First-principles data

B on C's site next to B on C's site in 4H-SiC (P63mc) (4H polytype, charge -1, spin 1/2, on the quasi-cubic site of C and the quasi-cubic site of C, about Cs symmetry, nucleus: C with 4 Si at 1.84 to 1.89 Å, 3.1 Å from the atom with the most spin) was studied in DD-PBE0 on HSE06 geometries, where its isotropic ¹³C hyperfine coupling a equals 0.92 MHz, its axial ¹³C hyperfine coupling b (A∥ = a + 2b) equals 1.98 MHz and its net spin on the atom (in its Voronoi cell) equals 0.018 electrons. In substituting for Si at the (111) coherent twin boundary in Si (#227) (q = 0, impurity together with the carrier it contributes, as at high dopant concentration) was studied in r2SCAN (VASP), where its Bader charge of In (on the site nearest the fault plane) equals 0.2 e, its shortest In-Si distance (on the site nearest the fault plane) equals 2.523 Å, its displacement of In off its site (on the site nearest the fault plane) equals 0.02 Å, its Bader charge of In (far from the fault) equals 0.2 e, its shortest In-Si distance (far from the fault) equals 2.515 Å and its displacement of In off its site (far from the fault) equals 0.01 Å. the reaction Rh(CH2CHCHCH2)Cp(g) + 19/2 O2(g) → Rh(s) + 9 CO2(g) + 9/2 H2(g) + H2O(g) was studied in optB88-vdW//rev-vdW-DF2 (remark: this method missed its lab check, putting depositions too far uphill), where its electronic reaction energy equals -39.37 eV, its reaction free energy with each gas at 1 bar (200 °C) equals -41.88 eV, its reaction free energy with each gas at 1 bar (300 °C) equals -42.31 eV and its reaction free energy with each gas at 1 bar (400 °C) equals -42.75 eV. polar orthorhombic (Pca21) ZrO2 with Zn on 3.12% of the cation sites and compensating vacancies on 1.56% of the O sites ((111) film at 0% biaxial strain, one quasi-random Zr31ZnO63 cell) was studied in r2SCAN+rVV10, where its mean Born effective charge of Zn equals 2.42 e, its mean Born effective charge of Zr equals 5.35 e and its mean Born effective charge of O equals -2.67 e. Within PBEsol ΔSCF on r2SCAN+rVV10 geometries, a surface Ru atom (bonded to H and 9 Ru; level with the adsorbate-free surface's top heavy atom; one of 2 alike) beside the adsorbed product of the step Cu(acac)2 → Cu(acac)* + acac* on Ru(0001) (clean surface) (0.99 nm⁻² coverage) (remark: its lab check passed, but had no case like this; the product may have lower forms) is found to have a core-level Ru 3d5/2 binding energy (from the Fermi level, calibrated to one measured line) of 279.68 eV and a core-level Ru 3d5/2 binding-energy shift (relative to the substrate's own line) of -0.31 eV. Within harmonic transition-state theory on RPBE//rev-vdW-DF2, the surface reaction BN(ads) → B(ads) + N(ads) on Si-terminated CoSi$_2$(111) (remark: the saddle has no imaginary mode on a rigid slab) is found to have a log10 of the forward rate constant in s⁻¹ (200 °C) of -5.4, a log10 of the forward rate constant in s⁻¹ (300 °C) of -2.3 and a log10 of the forward rate constant in s⁻¹ (400 °C) of 0.0. Within ωB97M-V/SMD//B3LYP-D4, Si-Ge bond breaking by H2O in the water-solvated SiH(GeH$_3$)(SiH$_3$)-GeH$_3$ cluster model of SiGe (microsolvated by 3 additional waters, in pure water, associative channel) (remark: this method missed its lab check) is found to have an electronic energy of the reactant complex relative to the separated reactants of -23.3 kJ/mol, an electronic energy of the first transition state relative to the separated reactants (Si-O forms and 2 H transfers) of 71.9 kJ/mol, an electronic energy of the first intermediate relative to the separated reactants (adduct) of 70.4 kJ/mol, an electronic energy of the second intermediate relative to the separated reactants (with the bond broken and a new group on the center) of 67.9 kJ/mol, an electronic energy of the third transition state relative to the separated reactants (2 H transfers) of 83.4 kJ/mol and an electronic energy of the product complex relative to the separated reactants of -59.1 kJ/mol. an O vacancy with 2 of its neighboring O swapped for 2 N, near the a-HfO$_2$/a-InGa$_3$Zn$_2$O$_8$ interface (distance from interface 1 into the amorphous HfO$_2$: 0.2 Å) was studied in hybrid DFT (HSE06) (remark: one site in one model; this method missed its lab check), where its isotropic N-14 hyperfine coupling of the atom with the most spin (charge state +1) equals 17.4 MHz. Within RPBE//rev-vdW-DF2, fluorine transfer from adsorbed SiCl$_3$F to the Si-terminated (10-11) surface of hexagonal MoSi$_2$ to form adsorbed SiCl$_3$ (remark: the reactant is unbound in this method, so this means little) is found to have an activation barrier from the adsorbed reactant of 1.21 eV. Within DD-r2SCAN, a Ge atom occupying a N lattice site (Ge$_\text{N}$) in beta-Si$_3$N$_4$ (N site with 3 Si ligands, mean bond length 1.73 Å, net spin moment 0 μB when the charge is +3 and 1 μB when it is +2, metastable geometry at charge +3) (remark: one charge is never the lowest (negative U)) is found to have a mass-weighted displacement ΔQ between the charge states (+3/+2) of 4.71 amu^½ Å and a largest displacement of an atom between the charge states (+3/+2) of 0.64 Å. Within HSE06 on r2SCAN geometries, a Ga atom (bonded to 4 O at 1.84 to 1.91 Å) in amorphous InGaZnO4 (cooled at 270 K/ps) (defect-free, quenched sample 5) (remark: such values missed their lab check; a learned potential made the glass) is found to have a quadrupole coupling C_Q of ⁷¹Ga of 18.7 MHz. Within DFT (r2SCAN), antipolar ZrO$_2$ (orthorhombic, Pbca, No. 61) with an overall Ge cation-site occupancy of 6.25% and dopants filling consecutive cation planes in sequence parallel to the polar phase's ac plane (fully relaxed Zr$_{30}$Ge$_2$O$_{64}$ supercell) (remark: not checked against measurements) is found to have a shortest edge of the pseudocubic cell of 5.038 Å, a middle edge of the pseudocubic cell of 5.078 Å and a longest edge of the pseudocubic cell of 5.242 Å. Within rev-vdW-DF2, adsorbed Mo(CO)5 on Mo(110) (remark: this method missed its lab check) is found to have a formation energy (against Mo(s), CH4(g), H2O(g) and H2(g)) of 4.76 eV. the reaction RhF6(g) + 7 AlI3(g) → RhAl(s) + 6 AlFI2(g) + 9/2 I2(g) was studied in optB88-vdW//rev-vdW-DF2 (remark: this method missed its lab check, putting depositions too far uphill), where its electronic reaction energy equals -8.48 eV, its reaction free energy with each gas at 1 bar (200 °C) equals -10.28 eV, its reaction free energy with each gas at 1 bar (300 °C) equals -10.64 eV and its reaction free energy with each gas at 1 bar (400 °C) equals -10.99 eV. Within DFT-PBEsol, the band of the Si-O stretch of OH bonded to Si (mixed with the motion of the slab's own bonds; one mode per cell) at the reacting site before the step O-H* + SiMe3(OEt) → O-SiMe3* + EtOH on a-SiO$_2$ (4.1 OH/nm²) (1.5 nm² supercell) (remark: not checked against measurements; one small patch, and a learned potential made the glass; less sure, as it couples to atoms that were held; rough, from few k-points) is found to have an infrared intensity (per cell, summed over both in-plane directions) of 81 km/mol. Within r2SCAN-D4//ωB97X-D3(BJ), Br⁻ production by DEA to gas-phase GaF$_2$Br with GaF$_2$ as the neutral fragment (remark: not checked against measurements) is found to have a thermochemical threshold energy at 0 K of 0.22 eV. Cu on Hf's site in HfZrO4 (Pc) (polar orthorhombic phase, Hf and Zr in alternate (001) planes, charge 0, spin 3/2, about C1 symmetry, nucleus: O with 1 Cu at 2.01 Å, 1 Hf at 2.04 Å and 1 Zr at 2.16 Å, 2.01 Å from the atom with the most spin) was studied in r2SCAN on HSE06 geometries (remark: a lower, rearranged state exists; in a test radical the isotropic part was over 25% off the all-electron value), where its isotropic ¹⁷O hyperfine coupling a equals -23.7 MHz and its axial ¹⁷O hyperfine coupling b (A∥ = a + 2b) equals -8.84 MHz. the aqueous equilibrium [Ga(C3H2O4)(H2O)4]⁺ + C3H2O4²⁻ ⇌ [Ga(C3H2O4)2(H2O)2]⁻ + 2 H2O (ligand, in any protonation state: malonate) was studied in PBE0-D3(BJ)/SMD//B3LYP-D4 with no outer waters (remark: the same calculation in ωB97M-V/SMD missed its lab check; the method's mean absolute error on like measurements is 8.8 log units), where its log10 of the binding constant at 25 °C equals 20.3. Within r2SCAN+rVV10, the band of the O-H stretch of OH bonded to three Mg (6 modes per cell) at the reacting site before the step O-H* + HfCl4 → O-HfCl3* + HCl on hydroxylated MgO(111), with 13.1 bridging OH per nm² (0.9 nm² cell) (remark: not checked against measurements) is found to have an infrared intensity (per cell, field normal to the surface) of 14 km/mol. Within RPBE//rev-vdW-DF2, bond scission in CH$_2$NH* giving CH$_2$* and NH* on C49-TiSi$_2$(021) terminated by Si atoms (lattice constants a < c < b) is found to have an energy of the transition state relative to the gas-phase reactant of -0.23 eV. An O atom (bonded to 3 In at 2.01 to 2.10 Å) in amorphous oxide with a metal composition of In:Ga:Zn = 10:1:1 (quenched structure 2, no defects) was studied in DFT (r2SCAN) (remark: such values missed their lab check; a learned potential made the glass), where its quadrupole coupling C_Q of ¹⁷O equals 5.14 MHz and its field-gradient asymmetry η equals 0.43. Within scalar-relativistic LDA, a free pair of neutral hydrogen and boron atoms (lowest-lying state found, classical elastic scattering, repulsive part of the interaction, vs. relative kinetic energy) (remark: not checked against measurements) is found to have a momentum-transfer cross section (at 100 eV) of 0.349 Å², a momentum-transfer cross section (at 300 eV) of 0.108 Å² and a momentum-transfer cross section (at 1000 eV) of 0.0223 Å². One Ar atom in fluorosilicate glass (SiOF) with 7% F (modelled as Si36F8O68) (at one cell's bottleneck, in a ring of 8 Si and 8 O atoms, centred 2.44 Å from the nearest atom of the undisturbed glass, closest contact Ar to O 2.76 Å) was studied in r2SCAN+rVV10 (remark: the glass is a bond-switching model), where its length of the hop over the barrier equals 4.7 Å, its largest net move of an atom of the glass in the hop over the barrier equals 0.3 Å, its barrier of that single hop from its shallower side (at coarser settings) equals 0.21 eV and its barrier of that single hop from its deeper side (at coarser settings) equals 0.70 eV. Within LC-ωPBE-D3(BJ)/SMD//B3LYP-D4 with no outer waters, the aqueous conversion of [VO(H3SiO4)(OH)(H2O)3]⁺ (distorted octahedral, singlet, ligand bound by 1 O, protonated at O ×3) to [VO(H3SiO4)(OH)(H2O)2]⁺ (square pyramidal, singlet, ligand bound by 1 O, protonated at O ×3) (balanced by liquid water; ligand, in any protonation state: silicate) (remark: not checked against measurements) is found to have a standard Gibbs energy change at 25 °C of 7.8 kJ/mol. The reaction [C2H3O2]* + HfI4 → I* + [C2H3O2]HfI3* at a full inhibitor layer of acetic acid (bound by AcOH → C2H3O2* + ½ H2; 6.7 per nm²) on bare Cu(111) slab (1.48 nm² surface unit cell) was studied in optB88-vdW//r2SCAN+rVV10 (remark: not checked against measurements; the top may be a constrained point on the way into the layer), where its transition-state energy (relative to the separated reactants) equals -0.26 eV and its activation barrier (from the adsorbed state) equals 0.32 eV. the O adatom on free-standing monolayer GeS (puckered) was studied in hybrid DFT (HSE06) (remark: one charge is never the lowest in HSE06 (negative U); an unsure charge correction; such values missed their lab check), where its transition level above valence band (-1/-2) equals 1.88 eV, its transition level below conduction band (-1/-2) equals 0.58 eV and its transition level relative to the vacuum level (-1/-2) equals -3.72 eV. Within ωB97M-V/SMD//B3LYP-D4, the aqueous oxidation of the Si-Si bond of SiH-Si at a corner of a ten-atom cage cut from silicon and capped with H, as on a (111) face (a cluster model of silicon) by HO2⁻ (3 further explicit waters, etchant at 1 mol/L, multistep oxidation) (remark: this method missed its lab check; the change with temperature is unreliable) is found to have a Gibbs energy barrier at 80 °C (largest rise from the reactants or any minimum reached first) of 55.6 kJ/mol and a log10 of the Eyring rate per bond in s⁻¹ (80 °C, 1 mol/L of etchant) of 4.6. oxygen interstitial (O_i) in a-In-Ga-Zn-O with In:Ga:Zn = 3:1:1 (peroxo site (q = 0 geometry), O(1)–In 2.19/2.25 Å, O(2)–Zn 2.05 Å, O(2)–In 2.23 Å) was studied in DD-PBE0 (remark: a learned potential made the glass; not checked against measurements, and a related check on crystals missed; a single hole may be bound too weakly; one site in one model), where its transition level below conduction band (0/-1) equals 0.55 eV and its transition level above valence band (0/-1) equals 2.42 eV. Within rev-vdW-DF2//r2SCAN+rVV10, the reaction Hf(NMe2)4 → Hf(NMe2)3* + NMe2* (Hf(NMe2)4 = tetrakis(dimethylamido)hafnium) at a full inhibitor layer of pyridine (bound by pyridine → C5H4N* + ½ H2; 4.7 per nm²), less one molecule per cell, on bare W(110) slab (1.48 nm² surface unit cell) (remark: not checked against measurements; the inhibitors move aside, over an unknown barrier) is found to have a transition-state energy (relative to the separated reactants) of 1.90 eV, an activation barrier (from the adsorbed state) of 2.81 eV, a shift of the transition-state energy by the inhibitor (inhibited less uninhibited surface, each at its best site) of 4.90 eV and a reaction energy (from the separated reactants to the adsorbed products) of 0.56 eV. Within optB88-vdW//rev-vdW-DF2, CH3C(O)N adsorbed on Ni(111) (remark: the same calculation in rev-vdW-DF2 missed its lab check) is found to have a formation energy (against CH4(g), NH3(g), H2O(g) and H2(g)) of 1.82 eV. A vacant Ge site (Va$_\text{Ge}$) in α-quartz GeO$_2$ (#152) (charge -4, atom: O with 2 Ge at 1.75 to 1.92 Å, part of the defect) was studied in DFT (r2SCAN), where its Bader charge of O (ground state) equals -1.24 e and its change in the Bader charge of O (from the perfect crystal) equals 0.02 e. Within CCSD(T)//ωB97X-D3(BJ), the electron-induced dipolar dissociation of gaseous Ta(OH)$_2$ into Ta(OH)⁺ and OH⁻ (remark: not checked against measurements; a ground state's spin is unsure) is found to have a thermochemical threshold energy at 0 K of 10.99 eV.